N_O with added H near the a-Al2O3/a-InGaZn4O7 interface, 2.2 Å into the amorphous InGaZn4O7 from interface 1 by HISS (remark: one site in one model; the passivant doesn't stay bonded at the defect; includes a wider rearrangement of the stack; an unsure charge correction; its depth differs with its charge; the same calculation in HSE06 missed its lab check) => (+6/+5) charge transition level above the a-InGaZn4O7 VBM 1.22 eV
an O vacancy with added N near the interface of amorphous HfO2 on amorphous InGaZn4O7, 0.9 Å into the amorphous InGaZn4O7 from interface 2 by TASK (remark: one site in one model; a metastable level in HSE06; the defect moves or rebonds away from this site; includes a wider rearrangement of the stack; the same calculation in HSE06 missed its lab check) => (+3/+2) charge transition level above the a-InGaZn4O7 VBM 1.12 eV